AcNaTe2 (No. 166), (11-20) face, d_slab = 9.4 Å by DFT (PBEsol) => valence band maximum below the vacuum level 4.5 eV
uranium difluoride dioxide, two-dimensional structure by DFT (r2SCAN) => valence band maximum below the vacuum level 9.2 eV
ZrS2Br2 (No. 12), two-dimensional structure, 3 ML by DFT-LDA => valence band maximum below the vacuum level 6.1 eV
Na2H6PtO6 (No. 147), two-dimensional structure, 2 ML by TASK => valence band maximum below the vacuum level 4.8 eV
Zr2VSe6 (R-3), sheet, 2 layers by HSE06+D3(BJ) => valence band maximum below the vacuum level 5.7 eV
Pt2SnSe6 (No. 162), two-dimensional structure, 2 ML by DFT (r2SCAN) => valence band maximum below the vacuum level 5.9 eV
GaIn4As4Sb (No. 8), (010) face, d_slab = 6.5 Å by DFT (PBEsol) => valence band maximum below the vacuum level 4.9 eV
geikielite (magnesium titanium trioxide) (No. 148), (10-11) face, d_slab = 16.7 Å by HISS => valence band maximum below the vacuum level 7.9 eV